Cd3PbSeTe3 (R3m); PBEsol; ΔE<sub>f</sub> -0.33 eV per atom
HfPtZn<sub>2</sub> (F-43m); WC; ΔE<sub>f</sub> -0.60 eV per atom
LiBeAs (P4/nmm); PET-MAD-S 1.6 (machine-learned potential); ΔE<sub>f</sub> -0.58 eV per atom
ZrNi<sub>3</sub>B (Pm-3m); RPA@r²SCAN; ΔE<sub>f</sub> -0.27 eV per atom
PdSnF<sub>6</sub> (R-3m); PET-MAD-S 1.6 (machine-learned potential); ΔE<sub>f</sub> -1.82 eV per atom
Ir<sub>7</sub>Ga (Fm-3m); RPA@r²SCAN; ΔE<sub>f</sub> -0.10 eV per atom
Pt2Zn5Au (I4/mmm); r²SCAN+rVV10+SOC (remark: doubtful: it includes the strain energy of another functional's geometry); ΔE<sub>f</sub> -0.35 eV per atom
MgLaPt<sub>2</sub>Zn<sub>2</sub> (P-3m1); vdW-DF2; ΔE<sub>f</sub> -0.90 eV per atom
ordered Ga<sub>0.875</sub>Al<sub>0.125</sub> (P-6m2); PBEsol; ΔE<sub>f</sub> 0.03 eV per atom
Y<sub>2</sub>Pt<sub>3</sub>CuAl<sub>2</sub> (P3m1); PET-OMat-S (machine-learned potential); ΔE<sub>f</sub> -1.02 eV per atom
Nb<sub>3</sub>Ru (Immm); PET-MAD-S 1.6 (machine-learned potential); ΔE<sub>f</sub> -0.19 eV per atom
AgCu2VSe4 (P-42m); PBEsol; ΔE<sub>f</sub> -0.41 eV per atom
YSc3C2S2 (P3m1); LDA (remark: doubtful: it includes the strain energy of another functional's geometry); ΔE<sub>f</sub> -1.44 eV per atom
Y<sub>2</sub>Rh<sub>3</sub>Ge (R-3m); HSE06; ΔE<sub>f</sub> -1.08 eV per atom
In<sub>4</sub>Al<sub>2</sub>As<sub>3</sub>Sb<sub>3</sub> (P3m1); HSE06 (remark: doubtful: it includes the strain energy of another functional's geometry); ΔE<sub>f</sub> -0.29 eV per atom
Ca<sub>3</sub>MgO<sub>4</sub> (Pmmm); PBEsol; ΔE<sub>f</sub> -2.91 eV per atom
Mg<sub>2</sub>ZrCu (P4/mmm); HSE06 (remark: doubtful: it includes the strain energy of another functional's geometry); ΔE<sub>f</sub> 0.02 eV per atom
HfZr<sub>2</sub>TiN<sub>2</sub> (Amm2); PBEsol; ΔE<sub>f</sub> -1.36 eV per atom
Hf<sub>2</sub>CuPd (Fm-3m); HSE06; ΔE<sub>f</sub> -0.34 eV per atom
LiCuF<sub>2</sub> (R-3m); r2SCAN; ΔE<sub>f</sub> -2.25 eV per atom
TiCo<sub>4</sub>Pt (F-43m); SCAN+rVV10 (remark: doubtful); ΔE<sub>f</sub> -0.36 eV per atom
ZnGeIn<sub>4</sub>O<sub>8</sub> (R3m); LDA; ΔE<sub>f</sub> -1.60 eV per atom
AlSiSe (R-3m); rVV10; ΔE<sub>f</sub> -0.50 eV per atom
HfZrV2Si2 (I4mm); HSE06; ΔE<sub>f</sub> -0.84 eV per atom
ordered GaAs<sub>0.8</sub>Sb<sub>0.2</sub> (I-4); PBEsol; ΔE<sub>f</sub> -0.27 eV per atom
TiSn<sub>2</sub>S<sub>6</sub> (C2/m); r²SCAN+rVV10 (remark: doubtful: it includes the strain energy of another functional's geometry); ΔE<sub>f</sub> -0.87 eV per atom
SnAs<sub>4</sub>Se<sub>7</sub> (P-3m1); LDA (remark: doubtful: it includes the strain energy of another functional's geometry); ΔE<sub>f</sub> -0.16 eV per atom
Hf<sub>3</sub>NbS<sub>8</sub> (P-3m1); HSE06 (remark: doubtful: it includes the strain energy of another functional's geometry); ΔE<sub>f</sub> -1.54 eV per atom
Ca<sub>2</sub>MgNSb (P4/mmm); SCAN+rVV10; ΔE<sub>f</sub> -1.11 eV per atom
MgAg<sub>2</sub>GeO<sub>4</sub> (I-4); r2SCAN; ΔE<sub>f</sub> -1.48 eV per atom
ordered Mo<sub>2</sub>Si<sub>0.25</sub>Ge<sub>0.75</sub> (P422); TM; ΔE<sub>f</sub> -0.16 eV per atom
LiAuS (Cmcm); PBEsol; ΔE<sub>f</sub> -0.65 eV per atom